{"formula": "the reaction CH3N(CH)CH3* → CH3N(C)CH3* + H* on Al/Ni-terminated NiAl(110)", "xc": "RPBE//rev-vdW-DF2", "remark": "not checked against measurements", "ΔE of reaction with adsorbates at infinite separation [eV]": -0.20}
{"formula": "gaseous BF", "case": "name: boron monofluoride", "xc": "ωB97M-V without VV10//ωB97X-D3(BJ)", "permanent dipole moment [D]": 0.91, "mean static electronic polarizability ⟨α⟩ [Å3]": 3.04}
{"formula": "clean Ru(0001)", "case": "bis(ethylcyclopentadienyl)ruthenium adsorbed on a full inhibitor layer of isopropanol (bound by iPrOH → C3H7O* + ½ H2; 3.8 per nm²), 1.57 nm² cell", "xc": "transition-state theory on r²SCAN+rVV10", "remark": "not checked against measurements; with estimated vibrations", "150 °C rate constant for desorption as the intact molecule, as log10(k/s⁻¹)": 12.0}
{"formula": "P42/nmc tetragonal HfO2 containing 12.5% gallium and 12.5% niobium on the metal sites", "case": "stress-free, one quasi-random Hf24Ga4Nb4O64 cell", "xc": "DFT-PBEsol", "remark": "not checked against measurements; the tetragonal cell is distorted, and is tetragonal only on average", "computed band gap Eg (counting any defect levels) [eV]": 3.1}
{"formula": "amorphous oxide with a metal composition of In:Ga:Zn = 5:1:6", "case": "O atom (bonded to 2 In and 2 Zn at 1.99 to 2.29 Å), defect-free, quenched sample 1", "xc": "HSE06 on r²SCAN geometries", "remark": "such values missed their lab check; a learned potential made the glass", "nuclear quadrupole coupling constant C_Q of ¹⁷O [MHz]": -2.87}
{"formula": "gas-phase dissociative electron attachment e⁻ + Si(SiMe3)Cl3 → Si(SiMe3)Cl2⁻ + Cl", "xc": "ωB97M-V//ωB97X-D3(BJ)", "remark": "not checked against measurements", "thermodynamic threshold energy at 0 K [eV]": 2.43}
{"formula": "SrTiO3 (perovskite, 4 f.u. cell, 1 Hf in place of Ti)", "case": "(110) film clamped to the lattice of SrRuO3, space group P1, pseudocubic axes a ≤ b", "xc": "r²SCAN+rVV10", "remark": "this method missed its lab check; for one orientation of the dopants; the cell is polar, so this may be a frozen ferroelectric's response; r2SCAN+rVV10 missed a lab check of how strain shifts anatase's soft mode; omits the quantum motion that keeps real SrTiO3 non-polar", "soft-mode wavenumber along a [cm-1]": 93, "polar soft-mode frequency ωSM along b [cm-1]": 40, "soft TO mode frequency for E ∥ c [cm-1]": 125, "soft-mode share of the a-axis lattice permittivity": 0.25, "fraction of the b-axis ionic permittivity due to the soft mode": 0.20, "ratio of the soft-mode dielectric strength to the ionic permittivity along c": 0.35}
{"formula": "gas-phase abstraction reaction of H atoms with InF3 to give InF2 and HF", "xc": "ωB97X-D3(BJ)", "In–F interatomic distance for the bond that reacts in the first reactant [Å]": 1.92, "MBO of the reacting In–F bond in reactant 1": 0.91, "In Hirshfeld charge (first reactant) [e]": 0.99}
{"formula": "GaAl7N8", "sg": "Cm, no. 8", "case": "antimony replacing gallium (Sb_{Ga}), an ordered alloy", "xc": "r²SCAN with HSE06 band edges", "remark": "an unsure finite-size correction; a charge may not be stable", "ZPL energy for hole capture by the +1 charge state [eV]": 3.12, "reorganization energy for hole capture by the q = +1 defect [eV]": 0.99, "avg. phonon energy (h⁺ capture at q = +1) [meV]": 76, "lower bound on the Huang–Rhys factor S for hole capture in charge state +1": 13.0, "classical nonradiative hole-trapping barrier (defect charge +1 before capture) [eV]": 1.15, "emission linewidth at 300 K for hole capture by the +1 charge state [eV]": 0.68}
{"formula": "3-atom tin nucleus on the clean AlN(10-10) surface", "case": "lowest heaped or upright form", "xc": "r²SCAN+rVV10", "shortest Sn-Sn distance in the cluster [Å]": 2.66, "distance to the nearest surface N atom [Å]": 2.17, "overall charge state of the cluster from Bader charge analysis [e]": -0.12, "total Hirshfeld spin moment of the cluster [Bohr magnetons]": 0.0, "energy to detach the cluster from the support with its shape held frozen (positive if bound) [eV]": 3.29}
{"formula": "clean Ir(111)", "case": "Cl atom (in Cl5W; bonded to W) of reacted WCl6 (split into Cl5W (on Ir) and Cl (on Ir)), coverage 0.98 per nm²", "xc": "r²SCAN+rVV10", "remark": "other products may be lower", "bonded Cl–W distance [Å]": 2.33, "vertical offset Δz from the highest non-H atom of the pre-adsorption surface [Å]": 4.5}
{"formula": "cubic diamond (carbon)", "case": "substitutional aluminum dopant (Al_{C}), charge 0, spin 1/2, about C3v symmetry, nucleus: C with 4 C at 1.53 to 1.54 Å, 3.72 Å from the atom with the most spin, mean of 3 alike", "xc": "hybrid DFT (HSE06)", "carbon-13 contact hyperfine coupling [MHz]": 3.61, "¹³C anisotropic hyperfine parameter b (A∥ = a + 2b) [MHz]": 1.61, "net unpaired spin inside the atomic Voronoi polyhedron [electrons]": 0.009, "PAW-sphere s spin population of the atom [electrons]": 0.001, "p-projected spin magnetization within the atom's PAW sphere [electrons]": 0.006}
{"formula": "Ir on Ru's site in amorphous Ru46W28N26", "case": "mean over sites", "xc": "RPBE on r²SCAN geometries", "remark": "not checked against measurements; a learned potential made the glass; only 2 sites gave a value; sites were chosen for an easy hop of the host's atom", "solute–vacancy binding energy for an adjacent Ru vacancy (positive = attraction) [eV]": 0.01}
{"formula": "P21/c monoclinic Hf0.5Zr0.5O2 with 12.5% Y and 6.25% Ti cation-site substitution and 3.12% compensating O-site vacancies", "case": "stress-free, one quasi-random Hf13Zr13Y4Ti2O62 cell", "xc": "DFT-PBEsol", "remark": "not checked against measurements", "average high-frequency dielectric constant ε∞": 5.04}
{"formula": "diamond cubic elemental silicon", "case": "oxygen–platinum defect pair (O_{i}–Pt_{Si}), charge -1, spin 1/2, about Cs symmetry, nucleus: Si with 4 Si at 2.33 to 2.37 Å, 3.99 Å from the atom with the most spin, mean of 2 alike", "xc": "DD-PBE0 on HSE06 geometries", "remark": "sensitive to the k-mesh; rough, as it's sensitive to the k-mesh; the isotropic part lacks core polarization", "Si-29 contact hyperfine constant [MHz]": -15.6, "²⁹Si anisotropic hyperfine parameter b (with A∥ = a + 2b) [MHz]": -2.97}
{"formula": "beta-gallium sesquioxide", "sg": "C2/m, no. 12", "case": "tellurium replacing oxygen (Te_{O}), on the O site with 3 Ga neighbours at a mean 1.91 Å, net spin 0 μB at charge +2 and 1 μB at charge +1", "xc": "hybrid DFT (HSE06)", "remark": "a lower electronic state was found; one charge is never the lowest (negative U); one vibration describes it poorly; such barriers missed their lab check, and real ones can be far lower", "Marcus electron-capture barrier, q = +2 [eV]": 0.00}
{"formula": "reaction CO* → C* + O* on Si-terminated CoSi2(111) precovered with 16.1 Si per nm²", "case": "1.12 nm² cell", "xc": "harmonic transition-state theory on rev-vdW-DF2", "remark": "this method missed its lab check on clean surfaces' barriers", "lg(k_fwd/s⁻¹) at 200 °C": -5.0, "lg(k_fwd/s⁻¹) at 300 °C": -2.2, "lg(k_fwd/s⁻¹) at 400 °C": -0.1, "log10 of the reactive sticking probability at 300 °C": -16.2}
{"formula": "gas-phase dissociation InMe(O2CH) → In(O2CH) + CH3", "xc": "ωB97M-V//ωB97X-D3(BJ)", "remark": "not checked against measurements", "dissociation energy at 0 K [eV]": 0.75}
{"formula": "amorphous In-Ga oxide (In:Ga = 1:1)", "case": "O atom (bonded to 2 In and 1 Ga; to 3 In and 1 Ga without the defect; 2.35 Å from the defect) at an O vacancy (charge +2; the missing O was bonded to 3 In and 1 Ga; nearest metals Ga at 2.0 Å, In at 2.3 Å, In at 2.5 Å, In at 2.7 Å and In at 3.3 Å)", "xc": "DFT (r2SCAN)", "remark": "not checked against measurements; a learned potential made the glass; without the cell's charged background, about 0.2 eV higher per unit of positive charge; with the core hole its sign may differ", "O 1s XPS binding energy shift (initial-state approximation) referenced to the mean of all O sites in the defect-free film [eV]": -0.38, "initial-state O 1s core-level binding energy shift relative to the same atom in the defect-free structure [eV]": -0.19}
{"formula": "reaction Ir(acac)* → Ir(CH3C(O)CHC(CH2)O)* + H* on Al/Ir-terminated IrAl(110)", "case": "acac: acetylacetonate", "xc": "harmonic transition-state theory on RPBE//rev-vdW-DF2", "lg(k_fwd/s⁻¹) at 200 °C": 7.4, "lg(k_fwd/s⁻¹) at 300 °C": 8.3, "lg(k_fwd/s⁻¹) at 400 °C": 8.9, "log10 of the site-normalized backward rate constant in s⁻¹ at unit coverages, 300 °C": 5.6}
{"formula": "amorphous Ga-Zn-O with Ga:Zn = 1:2", "case": "O atom (neighbours Ga at 1.85 Å (which has 4 O), Zn at 2.02 Å (4 O), Zn at 2.03 Å (4 O), Zn at 2.20 Å (4 O); 2.89 Å from the defect) at an O vacancy (charge 0; the missing O was bonded to 2 Ga and 1 Zn; nearest metals Ga at 1.5 Å, Ga at 1.6 Å, Zn at 2.0 Å, Zn at 2.7 Å and Zn at 3.6 Å)", "xc": "r²SCAN ΔSCF", "remark": "not checked against measurements; a learned potential made the glass", "ΔEB(O 1s) with respect to the pristine-film O average [eV]": 0.09}
{"formula": "SiO2 on 4H-SiC(0001) and (000-1) (model 4)", "case": "C dangling bond (backed by three C, a C on a Si site of the top layer) with added Cl (charge 0; at the interface at the Si face (0001) of 4H-SiC; nearest its centre are Cl at 0.9 Å, C at 0.9 Å and C at 2.0 Å) in a stack", "xc": "PBEsol on HSE06 geometries", "remark": "atoms' shifts narrowly missed their lab check; one small model of the interface", "initial-state contribution to the defect-induced C 1s binding-energy shift of an atom 0.9 Å from the defect's center [eV]": 1.52, "initial-state contribution to the defect-induced C 1s binding-energy shift of an atom 2.0 Å from the defect's center [eV]": 0.11, "initial-state ΔBE(C 1s) due to the defect (single atom, lower ΔBE of 2 site types 2.1 Å from defect center) [eV]": 0.13, "defect-induced C 1s BE shift without final-state effects (one atom 2.1 Å from the defect center, higher signed value of the 2 site types there) [eV]": 0.19, "defect-induced initial-state Si 2p binding-energy shift averaged over 5 atoms 3.1 Å from the defect center [eV]": 0.04, "initial-state contribution to the defect-induced Si 2p binding-energy shift of an atom 3.2 Å from the defect's center [eV]": 0.07}
{"formula": "gaseous RuCl2(OH)⁺", "case": "cation of: dichloro(hydroxo)ruthenium", "xc": "ωB97M-V//ωB97X-D3(BJ)", "GS spin multiplicity": 3}
{"formula": "Si3N4 on Si(001)", "case": "N atom (bonded to 3 Si at 1.74 to 1.76 Å; 5.9 Å from the defect's centre; 0.8 Å into the amorphous Si3N4 from the interface) at a Si vacancy with added 2 H (charge -1; spin moment 1 μB; 4.3 Å into the Si from the interface) in a stack", "xc": "r²SCAN ΔSCF on HSE06 geometries", "remark": "atoms' shifts narrowly missed their lab check; one small model of the interface; the mean of any spin-split line", "N 1s core-level shift with respect to the mean binding energy in the interior of a-Si3N4 without the defect [eV]": -0.51}
{"formula": "wurtzite GaN", "sg": "P63mc", "case": "interstitial Ni, charge +1, spin 1/2, about Cs symmetry, nucleus: Ga with 4 N at 1.90 to 2.10 Å and 1 Ni at 2.31 Å, 2.31 Å from the atom with the most spin, mean of 2 alike", "xc": "r²SCAN on HSE06 geometries", "remark": "the isotropic part lacks core polarization; in a test radical the isotropic part was over 25% off the all-electron value", "A_iso(⁶⁹Ga) [MHz]": -37.6, "b(⁶⁹Ga) (axial hf term, A∥ = a + 2b) [MHz]": 2.88}
{"formula": "an adatom of Bi on free-standing monolayer 1T-PtSe2", "xc": "dielectric-dependent range-separated hybrid r²SCAN", "thermodynamically stable charge state with the Fermi level at mid-gap [e]": 0.00, "highest accessible stable charge state q [e]": 1, "most negative stable charge state [e]": -1}
{"formula": "perovskite BaZrO3", "case": "(001) film at -3% biaxial strain, space group I4/mcm", "xc": "HSE06 on r²SCAN+rVV10 geometries", "remark": "not checked against measurements", "computed band gap Eg [eV]": 4.9}
{"formula": "amorphous oxide with a metal composition of In:Ga:Zn = 10:1:1", "case": "In atom (bonded to 6 O; 3.52 Å from the defect) at an O vacancy (charge 0; the missing O was bonded to 3 In; nearest metals In at 1.9 Å, In at 2.0 Å, In at 2.3 Å, In at 3.5 Å and In at 3.8 Å)", "xc": "DFT (r2SCAN)", "remark": "not checked against measurements; a learned potential made the glass; it may ionize in a larger cell; with the core hole its sign may differ", "In 1s XPS binding energy shift (initial-state approximation) referenced to the mean of all In sites in the defect-free film [eV]": -0.52, "initial-state In 1s core-level binding energy shift relative to the same atom in the defect-free structure [eV]": 0.05}
{"formula": "tetragonal germanium(IV) oxide", "case": "interstitial arsenic (As_{i})", "xc": "hybrid DFT (HSE06)", "remark": "a lower state may be missing; the host's gap may be too narrow; this method missed its lab check", "charge-state transition level (+1/+3) referenced to the VBM [eV]": 3.08, "charge-state transition level (+1/+3) under the CBM [eV]": 0.72}
{"formula": "wz-GaN with a cation-site In concentration of 8.33%", "case": "(0001) film at -2% biaxial strain, one quasi-random Ga44In4N48 cell", "xc": "DFT (LDA)", "remark": "not checked against measurements", "cell length a [Å]": 3.118, "c-axis lattice constant [Å]": 5.238}
{"formula": "isolated neutral V–Rh atom pair", "case": "lowest electronic state found, relative to the separate atoms", "xc": "scalar-relativistic r²SCAN", "remark": "not checked against measurements", "interatomic potential at 0.6 Å [eV]": 970.1, "interatomic potential at 0.7 Å [eV]": 533.7, "interatomic potential at 0.8 Å [eV]": 299.4}
{"formula": "Cr on S's site in free-standing monolayer 2H-WS2", "xc": "r²SCAN+rVV10", "remark": "a lower bound, as the guest's own compounds aren't counted; not checked against measurements", "defect formation energy in the neutral charge state, W-rich limit, bulk bcc Cr as the Cr reservoir [eV]": 2.89, "defect formation energy in the neutral charge state, S-rich limit, bulk bcc Cr as the Cr reservoir [eV]": 4.17}